Calculated properties

Formula	Symmetry	Method	Remark	Result
WOF3	P212121	r2SCAN+U	-	largest atomic magnetic moment 0.42 μ_B; magnetization 0.00 T; lowest energy among non-FM spin configurations, referenced to FM -3 meV per magnetic atom
MgCo2ZnIn4	Pnnm	r2SCAN	the magnetic order is undecided	largest atomic magnetic moment 0.18 μ_B; magnetization 0.02 T; magnitude of the spin polarisation of the Fermi-level density of states 28 %; lowest energy among non-FM spin configurations, referenced to FM 1.5 meV per magnetic atom
Ba3Ca5Mg2NiPt	Imm2	r2SCAN	the magnetic order is undecided	largest atomic magnetic moment 0.16 μ_B; magnetization 0.01 T; magnitude of the spin polarisation of the Fermi-level density of states 3 %
ZnMo2O4	Imma	r2SCAN+U	-	largest atomic magnetic moment 1.73 μ_B; magnetization 0.00 T